Computed values

* the reaction Ru(dmpd)2* → Ru(CH3C(CH)CHC(CH2)CH3)(dmpd)* + H* on Ru(10-15), dmpd: 2,4-dimethylpentadienyl: harmonic transition-state theory on rev-vdW-DF2 (remark: this method missed its lab check on barriers) log10 k_fwd (s⁻¹) at 200 °C 13.0, log10 k_fwd (s⁻¹) at 300 °C 13.1, log10 k_fwd (s⁻¹) at 400 °C 13.1, log10 kb (s⁻¹ per site, unit coverages) at 300 °C -1.1, log10 γ at 300 °C, γ = reaction probability per gas-surface collision 0.0
* zinc-blende GeSi, Ta replacing Si, ordered model, q = +1, Ta relaxed off-site, interstitial–vacancy-like geometry, without phonon–carrier scattering: PBEsol (partly with r²SCAN force constants) + T-matrix and Boltzmann transport (remark: the same calculation in r2SCAN missed its lab check on dopants that give free carriers; from a small supercell, whose images affect the defect strongly; the real, disordered material conducts heat much less well; the force constants are rough) κL at 300 K with 1 × 10¹⁷ defects/cm³ 107 W/m·K, κph (T = 300 K, n_def = 1 × 10¹⁸ cm⁻³) 96.9 W/m·K, lattice thermal conductivity at 300 K for a defect concentration of 1 × 10¹⁹ cm⁻³ 61.2 W/m·K, lattice thermal conductivity at 300 K for a defect concentration of 1 × 10²⁰ cm⁻³ 24.5 W/m·K
* non-crystalline In–Ga–Zn oxide with [In]:[Ga]:[Zn] = 4:2:3, O atom (bonded to 2 In and 1 Zn; to 2 In and 2 Zn without the defect; 2.71 Å from the defect) at an O vacancy holding one H (charge +1; as H on metal; the missing O was bonded to 2 In and 2 Zn; nearest metals In at 2.0 Å, Zn at 2.2 Å, In at 2.3 Å, Zn at 2.6 Å and In at 3.4 Å): r²SCAN (remark: not checked against measurements; a learned potential made the glass; without the cell's charged background, about 0.2 eV higher per unit of positive charge; with the core hole its sign may differ) O 1s BE shift (initial state only) vs. mean O BE of the defect-free film 0.25 eV, initial-state O 1s core-level binding energy shift relative to the same atom in the defect-free structure -0.01 eV
* beta-trisilicon tetranitride, interstitial Ta atom, charge 0, spin 1/2, about S6 symmetry, nucleus: Si with 4 N at 1.74 to 1.76 Å, 2.76 Å from the atom with the most spin, mean of 6 alike: DD-PBE0 on HSE06 geometries integrated spin magnetization in the atom's Voronoi volume 0.000 electrons
* amorphous InGaZnO4, Ga atom (bonded to 4 O; 2.59 Å from the defect) at an O vacancy (charge +2; the missing O was bonded to 1 Ga and 2 Zn; nearest metals Zn at 2.0 Å, Zn at 2.0 Å, Ga at 2.6 Å, Ga at 2.9 Å and In at 3.7 Å): LAK on r²SCAN geometries (remark: such values missed their lab check; a learned potential made the glass; includes a lasting rearrangement of the glass) ⁷¹Ga quadrupolar coupling constant C_Q 12.6 MHz
* aqueous etch step in which H2O, aided by the H2PO4⁻ ion, breaks the Si-O bond of the SiO2 model cluster Si(OSiH3)(OH)2-OSiH3, explicit solvation by 3 further H2O, 1 mol dm⁻³ etchant, by an associative mechanism: ωB97M-V/SMD//B3LYP-D4 (remark: this method missed its lab check) ΔE‡_elec(gas) contribution to ΔG‡ (25 °C) -66.5 kJ mol⁻¹, continuum solvation contribution to ΔG‡ at 25 °C 72.1 kJ mol⁻¹, zero-point energy contribution to the Gibbs free energy of activation at 25 °C -2.7 kJ mol⁻¹, thermal enthalpy component of the free energy barrier at 25 °C -2.2 kJ mol⁻¹, entropic contribution (−TΔS‡) to the Gibbs free energy of activation at 25 °C 60.9 kJ mol⁻¹
* gaseous CF3COOH, name: trifluoroacetic acid: ωB97M-V//ωB97X-D3(BJ) oxygen 2p content of the orbital vacated by vertical electron removal 81 %, fluorine 2p content of the orbital vacated by vertical electron removal 8 %, carbon 2p content of the orbital vacated by vertical electron removal 6 %, root-mean-square radius of the orbital emptied on vertical ionisation 1.4 Å
* 4H-SiC (P63mc), B on C's site next to interstitial O, 4H polytype, charge 0, spin 1/2, on the hexagonal site of C, about Cs symmetry, nucleus: O with 1 B at 1.40 Å and 2 Si at 1.63 to 1.85 Å, part of the defect, 1.4 Å from the atom with the most spin: HSE06 (remark: this charge is never the stable one) a_iso(¹⁷O) -61.0 MHz, anisotropic part b of the ¹⁷O hyperfine interaction (A∥ = a_iso + 2b) -14.9 MHz, quadrupolar coupling constant χ of oxygen-17 5.66 MHz, EFG asymmetry parameter η 0.80, integrated spin magnetization in the atom's Voronoi volume 0.093 electrons, s contribution to the site's PAW-sphere spin magnetisation 0.007 electrons
* Si(110) with a SiO2 interlayer beneath HfO2, Si dangling bond (backed by three Si, a centre of the Pb family) near the interface, 0.9 Å above the lower Si(110)/SiO2 interface, in the Si, interface 4: HISS (remark: one site in one model; the same calculation in HSE06 failed its lab check) Fermi energy relative to the Si VBM at which charge states +1 and 0 are equally stable 0.29 eV, Fermi energy relative to the Si VBM at which charge states 0 and -1 are equally stable 1.38 eV
* Ca-Ta co-doped h-BN-like AlN (8.33% Ca, 4.17% Ta of cation sites), constrained to be planar, zero pressure, one Al42Ca4Ta2N48 SQS: r²SCAN+rVV10 volume per cation site 20.70 Å³, c/a lattice parameter ratio 1.258
* the gas-phase dissociative electron attachment e⁻ + MoFCl4 → MoFCl3 + Cl⁻: r²SCAN-D4//ωB97X-D3(BJ) (remark: not checked against measurements) thermodynamic energy threshold E_thr at 0 K -1.20 eV
* intermediate in the aqueous cleavage of the Si-O bond of SiH2(SiH3)-OH (a cluster model of silicon) by HF2⁻, 3 further explicit waters, etchant at 1 mol/L, associative path; at this point: adduct: ωB97M-V/SMD//B3LYP-D4 Si-O Wiberg bond order (bond to the leaving group) 0.48, q_IAO(central Si) 0.90 e, IAO partial charge of the leaving oxygen atom -0.84 e, Wiberg index of the Si–F bond just formed 0.36
* amorphous In-Ga oxide (In:Ga = 1:2), O atom (neighbours Ga at 1.89 Å (which has 5 O), Ga at 2.07 Å (5 O), In at 2.09 Å (5 O), In at 2.22 Å (6 O); 3.97 Å from the defect) at an O vacancy (charge +2; the missing O was bonded to 2 In and 1 Ga; nearest metals Ga at 2.1 Å, In at 2.4 Å, In at 2.7 Å, Ga at 3.0 Å and Ga at 3.4 Å): HSE06 ΔSCF on r²SCAN geometries (remark: not checked against measurements; a learned potential made the glass; without the cell's charged background, about 0.2 eV higher per unit of positive charge) O 1s core-level binding energy shift relative to the O average in the defect-free film 0.33 eV
* H-covered (0001) face of 4H-SiC, neutral B atom on C's site, surface supercell of 0.98 nm²: r²SCAN+rVV10 Bader charge of the B atom (in the second atomic layer) -2.48 e, Bader charge of the B atom (in the fourth atomic layer) -2.57 e, Bader charge of the B atom (in the sixth atomic layer) -2.63 e
* gaseous Rh(CO)(NH3), name: ammine(carbonyl)rhodium: B2GP-PLYP-D3(BJ)//ωB97X-D3(BJ) (remark: not checked against measurements; a ground state's spin is unsure) adiabatic IP 7.11 eV
* CHCC(C)CHCHC adsorbed on Ir(211): RPBE//rev-vdW-DF2 (remark: the same calculation in rev-vdW-DF2 missed its lab check) reaction energy of formation from gaseous CH4 and gaseous H2 9.33 eV
* amorphous In-Ga-Zn oxide (In:Ga:Zn = 1:1:4), Zn atom (bonded to 5 O at 2.02 to 2.33 Å), defect-free, quenched sample 1: r²SCAN with semicore states (remark: such values missed their lab check; a learned potential made the glass) ⁶⁷Zn NQCC (C_Q) 8.3 MHz
* non-crystalline In–Ga–Zn oxide with [In]:[Ga]:[Zn] = 1:1:2, O atom (bonded to 2 Ga and 1 Zn; 3.17 Å from the defect) at an O vacancy holding one H (charge -1; as H on metal; the missing O was bonded to 1 In and 2 Zn; nearest metals Zn at 1.9 Å, Zn at 2.3 Å, Zn at 2.9 Å, In at 2.9 Å and Zn at 3.3 Å): HSE06 on r²SCAN geometries (remark: such values missed their lab check; a learned potential made the glass; it may ionize in a larger cell; metals trap two of the electrons, and in HSE06 such forms are almost never as stable as charge +1; includes a lasting rearrangement of the glass) nuclear quadrupole coupling constant C_Q of ¹⁷O 4.49 MHz
* addition of H⁺ and Cl⁻ to neutral [SnCl2(OH)2(H2O)2] in water to form [SnCl3(OH)(H2O)2] with elimination of H2O: r²SCAN-D4/SMD//B3LYP-D4 with no outer waters and a literature proton hydration energy (remark: not checked against measurements, and ωB97M-V/SMD's mean absolute error on binding constants is 8.1 log units) log K at 25 °C 9.9
* tetragonal Ge2Ni2Sr (I4/mmm, no. 139), relaxed using the r2SCAN functional: LAK ballistic-limit conductance per cross-sectional area, current crossing the (001) plane 0.523 ×10¹⁵ S/m², ballistic-limit conductance per cross-sectional area, current crossing the (100) plane 0.776 ×10¹⁵ S/m², ballistic-limit conductance per cross-sectional area, current crossing the (110) plane 0.744 ×10¹⁵ S/m², ballistic-limit conductance per cross-sectional area, current crossing the (101) plane 0.777 ×10¹⁵ S/m², ballistic-limit conductance per cross-sectional area, current crossing the (111) plane 0.748 ×10¹⁵ S/m²
* gaseous AlMe2(CF3), name: dimethyl(trifluoromethyl)aluminium: ωB97X-D3(BJ) ZPVE 2.304 eV
* gas-phase reaction Mo(cyclo[CH2CHCHCHCHCHCH])(CO)2 + cyclo[NHSiH2NHSiH2] → MoH(cyclo[CH2CHCHCHCHCHCH])(cyclo[NSiH2NHSiH2])(CO)2, second reactant: a molecular model of a silazane ring of two Si; surface modeled: silicon nitride: PW6B95-D3(BJ)//ωB97X-D3(BJ) (remark: not checked against measurements; a structure keeps a stray imaginary mode) 298 K activation enthalpy for the singlet channel measured from the separated-reactant asymptote 8.3 kJ mol⁻¹
* the reaction CH2CHCCH2* → CH2CHCCH* + H* on Rh(211): r²SCAN+rVV10//rev-vdW-DF2 (remark: not checked against measurements; the slab's lower magnetic state isn't used) reaction energy E_rxn, non-interacting separate adsorbates -0.63 eV
* 3R-moly disulfide, interstitial W atom: G0W0 from r²SCAN + r²SCAN+rVV10 relaxation energies (remark: a lower state may be missing; spin-orbit coupling matters here, and is left out; less sure for a partly filled d or f shell; not converged with the cell's size; not checked against measurements) double donor level (+2/+1) above Ev 0.44 eV, donor level (+1/0) above Ev 0.95 eV
* H atom transfer from adsorbed AlHCl to the Al-terminated θ-CuAl2(001) surface, leaving AlCl*: rev-vdW-DF2 (remark: this method puts whole depositions too far uphill) reaction energy E_rxn, non-interacting separate adsorbates 0.30 eV
* unsupported (100) nanosheet comprising 10 cationic layers of t-Hf0.5Zr0.5O2 (P42/nmc), Miller indices referred to a 3.6 × 3.6 × 5.2 Å cell, alternating Hf and Zr planes, clean surface: one-shot HSE06 on r²SCAN+rVV10 orbitals and geometries (remark: not checked against measurements; it may have no barrier to the lower form; only metastable) E_surf (mean of both faces) 1.54 J/m², ΔE vs. bulk monoclinic (P21/c) 481.8 meV per cation
* wurtzite ZnO with Mg on 58.3% of the cation sites, stress-free, one quasi-random Mg28Zn20O48 cell, uniform polarization reversal through the layered hexagonal structure: LDA (remark: the same calculation in r2SCAN+rVV10 missed its lab check; real films switch at far lower fields) homogeneous-switching coercive field from the path's steepest slope, forward 8.4 MV/cm, intrinsic coercive field from the maximum slope of the switching path, backward 8.2 MV/cm
* clean Al(111), Cl atom (bonded to Hf, and to Al of the surface; one of 2 alike) of intact adsorbed HfCl4, surface concentration Γ = 0.91 nm⁻²: PBEsol ΔSCF on r²SCAN+rVV10 geometries (remark: not checked against measurements) Cl 2p3/2 BE shift (after adding the work function of the surface without adsorbates, reference: Cl attached to Hf in HfCl4 vapor) -2.98 eV
* non-crystalline In–Ga–Zn oxide with [In]:[Ga]:[Zn] = 2:1:1, Ga atom (bonded to 4 O at 1.80 to 1.97 Å), pristine, quenched model 2: HSE06 on r²SCAN geometries (remark: such values missed their lab check; a learned potential made the glass) ⁷¹Ga quadrupolar coupling constant C_Q -28.6 MHz
* free pair of neutral indium and barium atoms, most stable electronic state found within the spin-unrestricted approach: scalar-relativistic CCSD(T) (remark: unlike r2SCAN's) net unpaired electron count at an internuclear distance of 0.6 Å 3, net unpaired electron count at an internuclear distance of 0.9 Å 3
* hydroxylated β-Ga2O3(010) slab with initial terminal and bridging OH densities of 5.8 and 5.8 nm⁻², respectively, and Br in place of 2.9 OH per nm², cell area 1.37 nm²: r²SCAN+rVV10 (remark: from a provisional projection) mean ICOHP in the starting surface of the gallium–oxygen back bonds that remain intact, surface Ga subsequently bonded to 1 added Br -4.82 eV, bond-averaged ICOHP for intact back bonds from surface Ga with 1 added Br to neighboring O, after modification -4.75 eV
* ilmenite polymorph of AgNbO3, R-3, cell relaxed at zero pressure: r²SCAN+rVV10 (remark: not checked against measurements; the ilmenite-type cell's phonons weren't tested) average distance from Ag to its bonded neighbors 2.448 Å, ECoN(Ag) 5.7, average distance from Nb to its bonded neighbors 1.971 Å, ECoN(Nb) 5.4